At the HSE06 level, neutral V_O in RaAs2O6 [P-31m] (27-atom simulation cell, with respect to the elemental phases) shows a formation energy of 4.06 eV.
At the PBEsol level, the (001) surface of V3Ru [Cmcm] (8.4 Å film) shows a density of states within about 0.2 eV of the Fermi level of 1.054 states/eV per atom.
According to PBEsol, BaIn2Te4(100) [P4/nbm] (12.7 Å thick layer) has a surface energy of 0.23 J/m².
At the BEEF-vdW level, Fe2CoB2(101) [P4/mbm] (7.6 Å thick layer) (remark: doubtful: it includes the strain energy of another functional's geometry) shows a surface energy of 2.94 J/m².
At the r2SCAN level, Se_Ge (site 1 of 2) in Ge-III (1 out of 48) shows a calculated widest gap near the Fermi level of 0.495 eV and a calculated gap between filled and empty levels of 0.000 eV.
According to PBEsol, neutral Cr_Ti in AgCrTiS4 [P2/m] (28-atom simulation cell, with respect to the elemental phases) has a formation energy of 2.38 eV.
At the r2SCAN level, Mn_Co (site 3 of 6) in Co6NiCu5 [Pm] (1 out of 12) shows a density of states within about 0.4 eV of the Fermi level of 0.682 states/eV per atom, a spin polarisation near the Fermi level of -56.86 %, a net spin moment of the cell of 25.26 μB and a largest spin moment on one atom of 3.554 μB.
At the SG4 level, neutral Li_i in In6GaP4As3 [Cm] (28-atom simulation cell, with respect to the elemental phases) (remark: doubtful: it includes the strain energy of another functional's geometry) shows a formation energy of -0.15 eV.